We ran r2SCAN on InNb6Te3Se5 [P-6] and found that its average net Bader charge per In atom is 0.60 e, its average net Bader charge per Nb atom is 1.12 e, its average net Bader charge per Te atom is -0.73 e and its average net Bader charge per Se atom is -1.02 e. When Cl2 Cs2 I4 U1 [C2/m, monoclinic] is calculated with r2SCAN+U, the average net Bader charge per Cs atom is 0.86 e, the average net Bader charge per U atom is 2.19 e, the average net Bader charge per I atom is -0.64 e and the average net Bader charge per Cl atom is -0.67 e.